Calculated properties

[r²SCAN] Ca₄Ir₈P₇ (calcium iridium phosphide) (space group P2₁/m, No. 11): DOS at E_F with SOC = 0.39 per eV per atom, cohesive energy including spin-orbit coupling = 5.36 eV per atom
[r²SCAN] BaIrAgGe (barium iridium silver germanide) (space group P4/nmm, No. 129): DOS at E_F with SOC = 0.41 per eV per atom
[r²SCAN] Pt-Fe-Al compound Pt₂FeAl (space group Pmmm, No. 47): DOS at E_F with SOC = 0.49 per eV per atom, cohesive energy including spin-orbit coupling = 5.28 eV per atom
[r²SCAN+rVV10] Cs3Te22 (space group I4/m): DOS at E_F with SOC = 0.28 per eV per atom
[r²SCAN] Hf6Co7Al16 (space group Fm-3m): DOS at E_F with SOC = 0.57 per eV per atom, cohesive energy including spin-orbit coupling = 4.88 eV per atom
[r²SCAN] Sc₄Au₃Ge (scandium gold germanide) (space group R-3m, No. 166): DOS at E_F with SOC = 0.52 per eV per atom
[r²SCAN+rVV10] BaCuTe₂ (barium copper telluride) (space group P4/nmm, No. 129): DOS at E_F with SOC = 0.19 per eV per atom
[r²SCAN] Y-Co-Sn compound Y₂CoSn₃ (space group Cm, No. 8): DOS at E_F with SOC = 0.51 per eV per atom
[r²SCAN+rVV10] Ni₂GaTe₃ (nickel gallium telluride) (space group P-3m1, No. 164): DOS at E_F with SOC = 0.35 per eV per atom
[r²SCAN+rVV10] PtSn₅Se₄ (platinum tin selenide) (space group I4/mmm, No. 139): DOS at E_F with SOC = 0.25 per eV per atom
[r²SCAN+rVV10] AgMnTe3 (space group R-3): DOS at E_F with SOC = 0.49 per eV per atom
[r²SCAN] Pt-Ag-Au compound Pt₂Ag₂Au₅ (space group P-1, No. 2): DOS at E_F with SOC = 0.36 per eV per atom